First-principles data

r2SCAN meta-GGA gives orthorhombic CaY3Ag2 (Pmc21, no. 26) a states at the Fermi level of 0.89 per eV per atom. r2SCAN meta-GGA gives monoclinic Sr2Al2Ge3 (C2/m, no. 12) a states at the Fermi level of 0.33 per eV per atom. r2SCAN meta-GGA predicts that tetragonal CaCu8P4 (I4/m, no. 87) has a states at the Fermi level of 0.28 per eV per atom. r2SCAN meta-GGA gives monoclinic Ca2RuNbO6 (P21/m, no. 11) a states at the Fermi level of 0.082 per eV per atom. r2SCAN meta-GGA gives orthorhombic Y4Pt3Ga (Pmm2, no. 25) a states at the Fermi level of 0.66 per eV per atom. r2SCAN meta-GGA predicts that orthorhombic Mg3Rh3Zn (Cmmm, no. 65) has a states at the Fermi level of 0.38 per eV per atom. r2SCAN meta-GGA predicts that tetragonal Y2Cu3Ag (P4mm, no. 99) has a states at the Fermi level of 0.38 per eV per atom. r2SCAN meta-GGA gives cubic HfPtCuAl (F-43m, no. 216) a states at the Fermi level of 0.33 per eV per atom. r2SCAN meta-GGA predicts that monoclinic Au6Sn2Bi (C2/c, no. 15) has a states at the Fermi level of 0.34 per eV per atom. r2SCAN meta-GGA predicts that orthorhombic Mg3CuGa2 (Pnma, no. 62) has a states at the Fermi level of 0.27 per eV per atom. r2SCAN meta-GGA gives cubic ScCrZn4 (F-43m, no. 216) a states at the Fermi level of 0.22 per eV per atom. r2SCAN meta-GGA gives tetragonal Pd7AgGe2 (I4/mmm, no. 139) a states at the Fermi level of 0.31 per eV per atom. r2SCAN meta-GGA predicts that orthorhombic ordered Hf0.25Ti0.75Ru (Pmmm, no. 47) has a states at the Fermi level of 0.23 per eV per atom. r2SCAN meta-GGA gives orthorhombic YFe2Ga3 (Cmcm, no. 63) a states at the Fermi level of 0.48 per eV per atom. r2SCAN meta-GGA gives Y2MgC (P63/mmc) a states at the Fermi level of 0.43 per eV per atom. r2SCAN meta-GGA gives orthorhombic Sc2Pt4SnSi (Amm2, no. 38) a states at the Fermi level of 0.26 per eV per atom. r2SCAN meta-GGA gives tetragonal CaPdGa5 (P4/mmm, no. 123) a states at the Fermi level of 0.30 per eV per atom. r2SCAN meta-GGA predicts that monoclinic YNi9Si3 (C2/m, no. 12) has a states at the Fermi level of 0.64 per eV per atom. r2SCAN meta-GGA gives hexagonal TlSc3N2 (P63/mmc, no. 194) a states at the Fermi level of 0.31 per eV per atom. r2SCAN meta-GGA gives tetragonal CaLaMg2 (P4/mmm, no. 123) a states at the Fermi level of 0.58 per eV per atom. r2SCAN meta-GGA gives monoclinic Sc4BBr5 (C2/m, no. 12) a states at the Fermi level of 0.44 per eV per atom. r2SCAN meta-GGA predicts that rhombohedral Mn3RhS6 (R-3, no. 148) has a states at the Fermi level of 0.41 per eV per atom. r2SCAN meta-GGA predicts that monoclinic Ag2Zn3Ga3 (C2/m, no. 12) has a states at the Fermi level of 0.24 per eV per atom. r2SCAN meta-GGA predicts that orthorhombic YbPdGe2 (Immm, no. 71) has a states at the Fermi level of 0.60 per eV per atom.